At the PBEsol+DMFT level, WMnRuAl (F-43m, no. 216) shows a calculated bandgap of 0.00 eV.

According to HISS+SOC, LaSc2In2N5 (Imm2, no. 44) has a calculated bandgap of 2.29 eV.

At the DFT (PBEsol) level, Ba2ScAsO6 (Fm-3m, no. 225) shows a calculated bandgap of 2.66 eV.

According to HSE06 hybrid DFT, Li2ZnGeS4 (I-42m, no. 121) (using the Li2ZnGeSe4 cell parameters) has a calculated bandgap of 2.80 eV. When unstrained Li2ZnGeS4 (β, monoclinic, Pc) is measured, the band gap is 3.49 eV.

According to MVS, Y2Mn2CoNiGe4 (C222, no. 21) has a calculated bandgap of 0.00 eV.

According to HSE06 hybrid DFT, TlSeO3F (P21/m) has a calculated bandgap of 2.59 eV.

At the HSE06 hybrid DFT level, LaCuGaAl2 (Imm2, no. 44) shows a calculated bandgap of 0.00 eV.

According to MS2, LiCo2Ge (Fm-3m, no. 225) has a calculated bandgap of 0.00 eV.

At the HSE06 hybrid DFT level, ordered Mg0.75Zn0.25SiO3 (C2, no. 5) shows a calculated bandgap of 6.06 eV.

According to HSE06 hybrid DFT, Pt5Sn (P-62m) has a calculated bandgap of 0.00 eV.

According to r2SCAN+D3(BJ)-ATM, cuprite (Cu2O) (+1.5% shear, axes [110] and [001]) has a calculated bandgap of 0.81 eV. As measured, unstrained Cu2O (cuprite, Pn-3m) has a band gap of 2.1 eV.

According to r2SCAN meta-GGA, Ba2TlTaO6 (Fm-3m) has a calculated bandgap of 2.90 eV.